Computed values

Task: estimate the transition-state theory on HSE06-D3(BJ)//r2SCAN+rVV10 result for the reaction Si2H5* + H* → SiH2* + SiH4(g) (elimination from an adsorbed fragment; the group's SiH3 leaves with the other site's H) at two bonded surface atoms (Ge-Si2H5 and Ge-H) on H-terminated Ge(110) except at the reaction site (1.36 nm² cell) (remark: not checked against measurements).
Answer: log10 of the rate constant of crossing the barrier in s⁻¹ (300 °C) -5.7, log10 of the rate constant of crossing the barrier in s⁻¹ (400 °C) -2.8 and log10 of the rate constant of crossing the barrier in s⁻¹ (500 °C) -0.7

Task: estimate the transition-state theory on HSE06-D3(BJ)//r2SCAN+rVV10 result for the reaction Si-H* + Si3H8 → Si-SiH2(SiH3)* + SiH4 (ligand exchange on a hydrogen-ended surface) on Si(100)-(2×1), with one H on each dimer atom (1.18 nm² cell) (remark: not checked against measurements).
Answer: log10 of the rate constant of crossing the barrier in s⁻¹ (from the adsorbed state, 300 °C) -7.4 and log10 of the rate constant of crossing the barrier in s⁻¹ (from the adsorbed state, 400 °C) -4.5